First-principles data

Within RPBE at r2SCAN's lattice, the complex formed by arsenic substituting for silicon and the oxygen self-interstitial in low quartz (SiO2) (C1-symmetric defect with net charge 0) is found to have an O–As bond length at the defect of 1.727 Å.